At the r2SCAN+D3(BJ) level, Pt1 S3 Se3 Sn2 (P3m1) (+2.4% strain along the [0001] axis, no transverse cell relaxation) shows a lowest optical phonon frequency at Γ (imaginary shown as negative) of 17.23 cm⁻¹.
At the M11 level, C2 Ge1 Si1 (P-6m2) (+1% strain along the [11-20] axis, no transverse cell relaxation) shows a calculated E_g (direct) of 6.661 eV.